At the r²SCAN level, LaRh₂Ge (space group Cmcm) shows an elastic constant (C11) of 180 GPa, an elastic constant (C12) of 108 GPa, an elastic constant (C13) of 96.2 GPa, an elastic constant (C22) of 180 GPa, an elastic constant (C23) of 124 GPa and an elastic constant (C33) of 187 GPa.

At the r²SCAN level, TaPt (space group P4/mmm) shows an elastic constant (C11) of 508 GPa, an elastic constant (C12) of 104 GPa, an elastic constant (C13) of 180 GPa, an elastic constant (C33) of 463 GPa, an elastic constant (C44) of 162 GPa and an elastic constant (C66) of 52.2 GPa.

According to r²SCAN, TaIr₂Zn (space group I4/mmm) has a mean Bader charge (Ta) of 1.70 e, a mean Bader charge (Ir) of -1.07 e and a mean Bader charge (Zn) of 0.44 e.

According to r²SCAN, Gd2B3C2 (space group Cmmm) has a states at the Fermi level per eV per atom of its element (Gd 5d) of 0.39, a states at the Fermi level per eV per atom of its element (Gd 4f) of 0.035, a states at the Fermi level per eV per atom of its element (B 2p) of 0.12 and a states at the Fermi level per eV per atom of its element (C 2p) of 0.14.

According to r²SCAN, Pt₂AuB₂ (space group I4/mmm) has a mean interband ε2 from 800 to 2500 nm of 3.4.

At the r²SCAN+U+rVV10 level, Tl₂VHCl₆ (space group P2₁/c) shows a mean Bader basin volume (Tl) of 29.6 Å³, a mean Bader basin volume (V) of 9.4 Å³, a mean Bader basin volume (H) of 2.4 Å³ and a mean Bader basin volume (Cl) of 29.7 Å³.

At the r²SCAN+rVV10 level, HfVSe4 (space group P2/m) shows a sizes of spin moments (with spin-orbit coupling, V) of 1.39 μB and a net spin moment (with spin-orbit coupling) of 1.17 μB per formula unit.

According to r²SCAN+rVV10, Rb2CeSc2Se6 (space group C2/m) has a calculated least direct gap of 1.05 eV.

At the r²SCAN+U shifted to the HSE06 gap level, CdCoSnO4 (space group Imma) shows a refractive index at long wavelengths of 2.00, an electronic permittivity of 4.00, a refractive index at 589 nm of 2.07, a birefringence at long wavelengths of 0.048, a birefringence at 589 nm of 0.054 and an onset of direct absorption at 1 per μm of 3.07 eV.

According to HSE06, NdY₂In₃Se₆ (space group C2/m) (remark: 4f levels left out) has a calculated least direct gap of 1.64 eV.

At the r²SCAN level, Sc5IrPt2In2 (space group P4/mbm) shows a volume of 20.5 Å³/atom.

At the r²SCAN+rVV10 level, YIn3Te6 (space group P21/m) shows an energy above hull of 80 meV/atom, a cohesive energy of 3.39 eV/atom, a density of 6.43 g/cm³ and a formation energy with spin-orbit coupling of -0.653 eV/atom.

According to r²SCAN, Rh6IrPt (space group P4/mmm) has a states at the Fermi level of 1.16 per eV per atom.

According to r²SCAN, ScNiZn (space group Cmcm) has a reflectance (450 nm) of 50 %, a reflectance (550 nm) of 49 %, a reflectance (633 nm) of 53 % and a reflectance (650 nm) of 55 %.

According to r²SCAN+rVV10, CsNaPdSb₂ (space group Cmcm) has a field gradient Vzz (Cs) of -4.51 ×10²¹ V/m², a field gradient's asymmetry (Cs) of 0.56, a quadrupole coupling size (Cs) of 0.374 MHz, a highest NQR line (Cs) of 0.078 MHz, a field gradient Vzz (Na) of 0.63 ×10²¹ V/m² and a field gradient's asymmetry (Na) of 0.16.

According to r²SCAN, HfRhAl (space group P6̄2m) has an absorption of a small sphere in water (400 to 700 nm) of 12 μm²/μm³ and an absorption of a small sphere in water (700 to 1350 nm) of 5.8 μm²/μm³.

According to r²SCAN, Pd₅AuAl₆ (space group Cmmm) has a wavelength (dip in reflectance) of 560 nm and a reflectance (dip in reflectance) of 30 %.

At the r²SCAN level, MgTi₆S₁₂ (space group C2/m) shows an absorption of a small sphere in water (400 to 700 nm) of 15 μm²/μm³ and an absorption of a small sphere in water (700 to 1350 nm) of 4.2 μm²/μm³.

At the r²SCAN+rVV10 level, Na₄Sc₃CrTe₈ (space group R3̄m) shows a hole mass (in the ab plane) of 0.30 m_e and a hole mass (along c) of 3.5 m_e.

According to r²SCAN, Y₃IrPdAl₂Sn₂ (space group Amm2) has a resistivity times mean free path along worst axis of 31.1 ×10⁻¹⁶ Ω m².

According to r²SCAN, zuktamrurite (iron diphosphide) has a nearest neighbours (Fe–P) of 2.24 Å.

At the r²SCAN shifted to the HSE06 gap level, Gd₂Mo₃O₁₂ (gadolinium molybdate) (space group C2/c) shows an onset of direct absorption at 1 per μm of 4.83 eV, a calculated onset above band gap of 0.13 eV, an onset of direct absorption at 10 per μm of 4.98 eV, a direct absorption at 589 nm of 0.00 per μm and an efficiency of an ideal solar cell 0.5 μm thick by direct absorption of 0.0 %.

At the r²SCAN level, ZrNiZn (space group P6̄2m) shows a permittivity at 633 nm (ε1) of 1.7 and a permittivity at 633 nm (ε2) of 29.

According to r²SCAN, ZrTa₃C₄ (space group I4/mmm) has a wavelength (dip in reflectance) of 460 nm and a reflectance (dip in reflectance) of 25 %.